First-principles data

CaNi5 (space group P6/mmm), (10-11) surface, ending in Ni over Ni and Ni
functional: r2SCAN
electron work function: 4.22 eV

Mn5Ge3 (space group No. 193), (10-10) facet, Ge termination above Mn
functional: r2SCAN
electron work function: 4.76 eV

YbRh (space group No. 221), (1 0 0) facet, a half layer of Rh termination above Yb
functional: r2SCAN
electron work function: 3.81 eV

VWMo2 (space group No. 225), (1 0 0) facet, 2 Mo termination above VW
functional: r2SCAN
electron work function: 3.87 eV

Ru3Si (space group No. 123), (1 0 0) facet, RuSi termination above 2 Ru
functional: r2SCAN
electron work function: 4.47 eV

CaIn (space group Pm-3m), (100) surface, ending in half a plane of Ca over In
functional: r2SCAN
electron work function: 2.72 eV

Hf3B4 (space group No. 71), (0 0 1) facet, Hf termination above B
functional: r2SCAN
electron work function: 3.86 eV

Ba3Ga3Si (space group No. 44), (1 0 1) facet, Ga termination above Ba, Ga, Ba and Ga
functional: r2SCAN
electron work function: 3.26 eV

La5Au2 (space group C2/c), (110) surface, ending in La over Au
functional: r2SCAN
electron work function: 2.66 eV

Dy3Fe2Si3 (space group No. 63), (0 2 1) facet, Si termination above Dy, Fe and Dy
functional: r2SCAN
electron work function: 3.39 eV

Yb3Cu4Ge4 (space group No. 71), (0 0 1) facet, Yb termination above 2 Cu
functional: r2SCAN
electron work function: 2.72 eV

Y3C4 (space group No. 128), (1 0 1) facet, Y (out of YC) termination above C
functional: r2SCAN
electron work function: 2.76 eV

Cu5Sn2S7 (space group C2), (20-1) surface, ending in half a plane of Cu over S
functional: r2SCAN
electron work function: 5.55 eV

Ti3Si (space group No. 86), (1 0 0) facet, Ti termination above Si and Ti
functional: r2SCAN
electron work function: 3.86 eV

LaTi2Ir2 (space group No. 139), (0 0 1) facet, Ir termination above 2 Ti
functional: r2SCAN
electron work function: 3.91 eV

La6Ir2Te3Se (space group No. 12), (1 0 0) facet, La termination above TeSe
functional: r2SCAN+rVV10
electron work function: 2.54 eV